{"compound": "rearranged amorphous Al2O3 with F", "system": "one impact of a neutral 25 eV Ar atom, perpendicular impact 0.1 Å from the topmost atom (F), trajectory 0.07 Å from F at +1.3 Å relative to the top and 0.98 Å from Al at the top, substrate T = 0 K", "method": "r2SCAN molecular dynamics", "remark": "one trajectory, not a mean; a learned potential made the glass", "final KE of the retained atoms (t = 325 fs) [eV]": 6.50, "ΔPE at the last time step (325 fs) [eV]": 8.68, "energy extracted by the damping forces emulating the rest of the solid over the whole 325 fs run [eV]": 8.90}